Computed values

orthorhombic Sr$_3$Sn$_2$O$_7$ (strontium tin oxide) [Cmcm], (100) slab by r²SCAN => γ$_{surf}$ 0.83 J/m²